Simulation summary

1. Ru(0001) surface with a 1/4 ML p(2×2) oxygen adlayer in hcp hollow sites, C atom (bonded to 3 H and N; C-N 1.46 Å; one of 4 alike) of intact adsorbed ZrCp(NMe2)3, coverage 0.99 × 10¹⁴ cm⁻²: r2SCAN ΔSCF on r2SCAN+rVV10 geometries (remark: not checked against measurements) core-level C 1s binding-energy shift (relative to C bonded to 3 H and N in gaseous ZrCp(NMe2)3, after adding the adsorbate-free surface's work function) -0.34 eV, initial-state part of the C 1s shift (relative to C bonded to 3 H and N in gaseous ZrCp(NMe2)3, after adding the adsorbate-free surface's work function) 1.30 eV, final-state (screening) part of the C 1s shift (relative to C bonded to 3 H and N in gaseous ZrCp(NMe2)3, after adding the adsorbate-free surface's work function) -1.64 eV
2. TMS-functionalized α-cristobalite SiO$_2$(101) with 2.4 O-TMS and 2.4 OH per nm², C atom (bonded to 3 H and Al; one of 2 alike) of intact adsorbed AlMe2Cl, coverage 0.61 × 10¹⁴ cm⁻²: HSE06 ΔSCF on r2SCAN+rVV10 geometries (remark: not checked against measurements; one of several forms of this termination) core-level C 1s binding-energy shift (relative to C bonded to 3 H and Al in gaseous AlMe2Cl) -1.89 eV
3. beta-Si$_3$N$_4$ (0001) (clean surface), C atom (bonded to 3 H and C) of intact adsorbed EtSH, coverage 0.67 × 10¹⁴ cm⁻²: HSE06 ΔSCF on r2SCAN+rVV10 geometries (remark: not checked against measurements; the surface is metastable, as it has a lower form; at best metastable, as a reacted form is lower) core-level C 1s binding-energy shift (relative to C bonded to 3 H and C in gaseous EtSH) 0.05 eV
4. bare CoSi2(111), ending in a Si-Co-Si trilayer, C atom (bonded to 3 H and N; one of 6 alike) of intact adsorbed ZrCp(NMe2)3, coverage 0.91 per nm²: r2SCAN ΔSCF on r2SCAN+rVV10 geometries (remark: not checked against measurements) core-level C 1s binding-energy shift (relative to C bonded to 3 H and N in gaseous ZrCp(NMe2)3, after adding the adsorbate-free surface's work function) -0.12 eV, initial-state part of the C 1s shift (relative to C bonded to 3 H and N in gaseous ZrCp(NMe2)3, after adding the adsorbate-free surface's work function) 2.01 eV, final-state (screening) part of the C 1s shift (relative to C bonded to 3 H and N in gaseous ZrCp(NMe2)3, after adding the adsorbate-free surface's work function) -2.13 eV
5. bare Cu(111) slab, C atom (in CH3Zn; bonded to 3 H and Zn) of reacted ZnMe2 (split into CH3Zn (on Cu) and CH3 (on Cu)), coverage 1.14 × 10¹⁴ cm⁻²: RPBE ΔSCF on r2SCAN+rVV10 geometries (remark: not checked against measurements; other products may be lower; the hole is probably overscreened in this small cell) core-level C 1s binding-energy shift (relative to C bonded to 3 H and Zn in gaseous ZnMe2, after adding the adsorbate-free surface's work function) -1.70 eV
6. bare Mo(110) slab, C atom (in C10H14CuO4; bonded to 3 H and C, and to Mo of the surface) of the adsorbed product of the step Cu(acac)2 → Cu(acac)* + acac*, coverage 0.89 × 10¹⁴ cm⁻²: RPBE ΔSCF on r2SCAN+rVV10 geometries (remark: not checked against measurements; the product may have lower forms) core-level C 1s binding-energy shift (relative to C bonded to 4 H in gaseous CH4, after adding the adsorbate-free surface's work function) -1.36 eV
7. Ir(111) with one fcc-bound O atom per four top-layer Ir atoms (2×2 periodicity), C atom (in C6H5CoO; bonded to H, 2 C and Co; one of 5 alike) of reacted CoCp(CO)2 (split into C6H5CoO (on Ir) and CO (on Ir)), coverage 0.98 × 10¹⁴ cm⁻²: RPBE ΔSCF on r2SCAN+rVV10 geometries (remark: not checked against measurements; other products may be lower) core-level C 1s binding-energy shift (relative to C bonded to H, 2 C and Co in gaseous CoCp(CO)2, after adding the adsorbate-free surface's work function) -1.18 eV
8. pristine NiAl(110), C atom (bonded to H and 2 O, and to Ni of the surface) of intact adsorbed HCOOH, coverage 1.08 × 10¹⁴ cm⁻²: PBEsol ΔSCF on r2SCAN+rVV10 geometries (remark: not checked against measurements) core-level C 1s binding-energy shift (relative to C bonded to H and 2 O in gaseous HCOOH, after adding the adsorbate-free surface's work function) -4.54 eV
9. pristine (10$\bar{1}$0)-oriented slab of wurtzite-phase ZnO, C atom (in C9H24HfN3; bonded to 3 H and C; one of 3 alike) of the adsorbed product of the step Hf(NEtMe)4 → Hf(NEtMe)3* + NEtMe*, coverage 0.75 × 10¹⁴ cm⁻²: PBEsol ΔSCF on r2SCAN+rVV10 geometries (remark: not checked against measurements; the product may have lower forms) core-level C 1s binding-energy shift (relative to C bonded to 3 H and C in gaseous Hf(NEtMe)4) -0.06 eV
10. bare Co(0001) slab, C atom (in C6H5S; bonded to 2 C and S, and to Co of the surface) of reacted PhSH (split into C6H5S (on Co) and H (on Co)), coverage 1.19 × 10¹⁴ cm⁻²: r2SCAN ΔSCF on r2SCAN+rVV10 geometries (remark: not checked against measurements; other products may be lower) core-level C 1s binding-energy shift (relative to C bonded to 2 C and S in gaseous PhSH, after adding the adsorbate-free surface's work function) -1.49 eV, initial-state part of the C 1s shift (relative to C bonded to 2 C and S in gaseous PhSH, after adding the adsorbate-free surface's work function) 1.49 eV, final-state (screening) part of the C 1s shift (relative to C bonded to 2 C and S in gaseous PhSH, after adding the adsorbate-free surface's work function) -2.98 eV
11. hydroxylated monoclinic HfO2(-111), with 2.3 terminal OH and 2.3 bridging OH per nm², C atom (bonded to 2 H, C and Al; C-C 1.54 Å, C-Al 2.01 Å) of intact adsorbed AlEt3, coverage 0.76 per nm²: PBEsol ΔSCF on r2SCAN+rVV10 geometries (remark: not checked against measurements; a bond of the surface opens) core-level C 1s binding-energy shift (relative to C bonded to 2 H, C and Al in gaseous AlEt3) -1.25 eV
12. diamond (C), oxygen substitutional next to an aluminum substitutional, charge -1, atom: C with 3 C at 1.48 to 1.55 Å and 1 Al at 2.23 Å, 2.2 Å from the defect: PBEsol ΔSCF on r2SCAN geometries (remark: such values missed their lab check) core-level C 1s binding-energy shift (relative to the perfect crystal) -3.52 eV
13. Si(100)(2×1) with 0.5 ML OH and 0.5 ML H paired on each dimer, with OH confined to one side of the row, C atom (bonded to 3 H and Al; one of 2 alike) of intact adsorbed AlMe2(OiPr), coverage 0.85 × 10¹⁴ cm⁻²: PBEsol ΔSCF on r2SCAN+rVV10 geometries (remark: not checked against measurements) core-level C 1s binding-energy shift (relative to C bonded to 3 H and Al in gaseous AlMe2(OiPr)) -2.41 eV
14. Si$_{0.5}$Ge$_{0.5}$(100)(2×1) surface with one hydrogen atom bonded to each end of every dimer, C atom (in CH3O2; bonded to 2 H and 2 O) of reacted HCOOH (turned into CH3O2 (with H from the slab, on Si)), coverage 0.82 × 10¹⁴ cm⁻²: HSE06 ΔSCF on r2SCAN+rVV10 geometries (remark: not checked against measurements; one random arrangement of the alloy; other products may be lower) core-level C 1s binding-energy shift (relative to C bonded to H and 2 O in gaseous HCOOH) -3.37 eV
15. bare α-Al2O3(0001), C atom (in CH3Al; bonded to 3 H and Al) of reacted AlHMe2 (split into CH3Al (on O), H (on Al) and CH3 (on Al)), coverage 0.73 per nm²: PBEsol ΔSCF on r2SCAN+rVV10 geometries (remark: not checked against measurements; other products may be lower) core-level C 1s binding-energy shift (relative to C bonded to 3 H and Al in gaseous AlHMe2) -1.52 eV
16. 4H-SiC (space group No. 186), carbon vacancy next to a nitrogen dopant on a carbon site, 4H polytype, charge -1, on the C site with 4 Si at 1.89 Å and the C site with 4 Si at 1.88 to 1.90 Å, atom: C with 4 Si at 1.84 to 1.89 Å, 3.2 Å from the defect: HSE06 ΔSCF on r2SCAN geometries (remark: such values missed their lab check) core-level C 1s binding-energy shift (relative to the same site in the perfect crystal) -0.66 eV, core-level C 1s binding-energy shift (relative to the mean over C's sites in the perfect crystal) -0.64 eV
17. bare monoclinic ZrO2(-111), C atom (in C6H18HfN3; bonded to 3 H and N; one of 6 alike) of the adsorbed product of the step Hf(NMe2)4 → Hf(NMe2)3* + NMe2*, coverage 0.75 per nm²: PBEsol ΔSCF on r2SCAN+rVV10 geometries (remark: not checked against measurements; the product may have lower forms) core-level C 1s binding-energy shift (relative to C bonded to 3 H and N in gaseous Hf(NMe2)4) -0.17 eV
18. clean NiSi(010) surface (indexed in Pnma with b as the shortest axis), C atom (in C2H5S; bonded to 3 H and C) of reacted EtSH (split into C2H5S (on Si) and H (on Si)), coverage 0.89 × 10¹⁴ cm⁻²: PBEsol ΔSCF on r2SCAN+rVV10 geometries (remark: not checked against measurements; the thin slab distorts; the surface is metastable, as it has a lower form; other products may be lower) core-level C 1s binding-energy shift (relative to C bonded to 3 H and C in gaseous EtSH, after adding the adsorbate-free surface's work function) -1.07 eV
19. InGaZnO$_4$ (amorphous, bare surface), C atom (bonded to 3 H and N; one of 6 alike) of intact adsorbed SiH(NMe2)3, coverage 0.86 × 10¹⁴ cm⁻²: PBEsol ΔSCF on r2SCAN+rVV10 geometries (remark: not checked against measurements; one small patch, and a learned potential made the glass; at best metastable, as a reacted form is lower; a bond of the surface opens) core-level C 1s binding-energy shift (relative to C bonded to 3 H and N in gaseous SiH(NMe2)3) 0.20 eV
20. bare RuAl(110), C atom (bonded to H, C and S, and to Ru of the surface; one of 2 alike) of intact adsorbed thiophene, coverage 1.00 per nm²: r2SCAN ΔSCF on r2SCAN+rVV10 geometries (remark: not checked against measurements; at best metastable, as a reacted form is lower) core-level C 1s binding-energy shift (relative to C bonded to H, C and S in gaseous thiophene, after adding the adsorbate-free surface's work function) -1.74 eV, initial-state part of the C 1s shift (relative to C bonded to H, C and S in gaseous thiophene, after adding the adsorbate-free surface's work function) 1.35 eV, final-state (screening) part of the C 1s shift (relative to C bonded to H, C and S in gaseous thiophene, after adding the adsorbate-free surface's work function) -3.09 eV